[r2SCAN on r2SCAN+rVV10 geometries] 0.25 ML O(fcc)/Ir(111)-(2×2), reacted GaEt3 (split into C2H5Ga (on Ir and O), C2H5 (on O) and C2H5 (on Ir)), surface coverage 0.98 nm⁻² (remark: other products may be lower): WF after adsorption = 4.67 eV
[r2SCAN on r2SCAN+rVV10 geometries] Ru(0001) with one hcp-bound O atom per four top-layer Ru atoms (2×2 periodicity), intact adsorbed tBuNH2, surface coverage 0.99 nm⁻²: WF after adsorption = 4.17 eV
[r2SCAN on r2SCAN+rVV10 geometries] adsorbate-free Mo (110) facet, intact adsorbed aniline, surface coverage 0.89 nm⁻²: WF after adsorption = 3.48 eV
[r2SCAN on r2SCAN+rVV10 geometries] bare NiSi(010), in the setting Pnma, whose b is the shortest axis, intact adsorbed acetylacetone (enol), coverage 0.89 per nm² (remark: the thin slab distorts; the surface is metastable, as it has a lower form): WF after adsorption = 3.84 eV